* orthorhombic Co$_3$C (Pnma): DFT (r2SCAN) (remark: not an altermagnet) spin polarisation of a current along its best direction 0.00 %, largest altermagnetic splitting 0.00 eV, mean altermagnetic splitting 0.000 eV
* orthorhombic YGaTiO$_5$ (Pbam): DFT (r2SCAN) energy of formation -3.16 eV/atom
* orthorhombic NbSeF$_2$ (Cmmm): r²SCAN+rVV10 net moment 0.00 μB/atom
* (1 0 $\bar{2}$) monoclinic ordered Be$_2$GaGe$_{1.5}$Si$_{0.5}$N$_5$ surface (P2$_1$): DFT (r2SCAN) surface energy 1.49 J/m2
* monoclinic IrWSe$_5$ (P2$_1$): r²SCAN+rVV10 (remark: the magnetic order is undecided) net moment 0.01 μB/atom
* NaLiMn2As2 (P4/nmm): hybrid DFT (HSE06) calculated band gap 1.48 eV
* rhombohedral Mn$_2$Ti$_3$N$_5$ (R$\bar{3}$m): DFT (r2SCAN) energy of formation -1.35 eV/atom
* (1 0 1) tetragonal Sr$_3$YCu$_8$O$_{16}$ surface (P$\bar{4}$): DFT (r2SCAN) surface energy 1.30 J/m2
* triclinic B$_2$N$_2$Se (P1): derived from diffusion Monte Carlo on cohesion (with LDA's fixed nodes) and from the RPA on formation and cohesion (on r²SCAN's orbitals) shortfall of the RPA's cohesive energy 0.31 eV per atom
* tetragonal AgFeSiO$_4$ (I$\bar{4}$): r²SCAN+U density 4.30 g/cm³, energy above competing phases 87 meV/atom
* monoclinic ordered IrAs$_{0.5}$P$_{1.5}$ (P2$_1$): r²SCAN+rVV10 calculated least direct gap 1.48 eV
* orthorhombic SrV$_2$O$_5$ (Cccm): r²SCAN+U (remark: not an altermagnet) spin polarisation of a current along its best direction 0.00 %, largest altermagnetic splitting 0.00 eV, mean altermagnetic splitting 0.000 eV
* trigonal Sc$_4$MnCo$_6$Si (P$\bar{3}$m1): r²SCAN+rVV10 density 6.08 g/cm³, energy above competing phases 33 meV/atom, cohesive energy 4.97 eV/atom, states at Fermi level 0.79 per eV per atom
* rhombohedral Na$_6$Cd$_2$O$_2$(O$_2$)$_3$ (R3m): DFT (r2SCAN) bulk modulus 65 GPa
* Ti3S4F (P1): r²SCAN+rVV10 energy of formation -1.98 eV/atom
* MnScN2 (P21/c): DFT (r2SCAN) largest atomic moment 3.26 μB, magnetisation 0.00 T, size of the spin polarisation at Fermi level 0.00 %, lead of parallel spins over the best other order -130 meV per magnetic atom
* C15 AmFe$_2$: DFT (r2SCAN) energy of formation 0.13 eV/atom
* orthorhombic LaFe$_5$P$_3$ (Cmcm): DFT (PBEsol) density 7.21 g/cm³, energy above competing phases 23 meV/atom, states at Fermi level 0.56 per eV per atom
* tetragonal Ti$_{15}$CrAl$_{16}$ (P4/mmm): DFT (r2SCAN) energy of formation -0.42 eV/atom
* monoclinic BaPdSc$_2$O$_6$ (P2$_1$/c): DFT (r2SCAN) energy of formation -2.69 eV/atom
* keutschite (AgCu$_2$AsS$_4$), (1 1 4) surface: r²SCAN+rVV10 (remark: may be polar) surface energy 0.59 J/m2
* cubic Li$_2$BeCl$_4$ (Fd$\bar{3}$m): r²SCAN0 energy of formation -1.89 eV/atom; vs observed: Li2BeCl4 (phase not stated): formation enthalpy = -1320 kJ/mol (298 K)
* Ba3P2F4 (P4/mmm): DFT (r2SCAN) volume 23.6 Å³/atom
* cubic Mn$_{23}$B$_6$ (Fm$\bar{3}$m): DFT (r2SCAN) (remark: the magnetic order is undecided) net moment 0.23 μB/atom